{"compound": "Ti-Pd-Zn compound TiPdZn2", "space_group": "Pmmn", "method": "MACE-MPA-0 (machine-learned potential)", "shear modulus (Hill average) [GPa]": 54.20, "Young's modulus (Hill average) [GPa]": 141.8, "Poisson's ratio (Hill average)": 0.308, "longitudinal speed of sound in a polycrystal [km/s]": 4.952, "transverse speed of sound in a polycrystal [km/s]": 2.610, "elastic Debye temperature [K]": 353.3}
{"compound": "LuFeNO", "space_group": "P4/mmm", "method": "PET-OMat-S (machine-learned potential)", "shear modulus (Hill average) [GPa]": 94.71, "Young's modulus (Hill average) [GPa]": 236.4, "elastic constant C11 [GPa]": 262.9, "elastic constant C12 [GPa]": 76.06, "elastic constant C13 [GPa]": 88.10, "elastic constant C33 [GPa]": 409.6}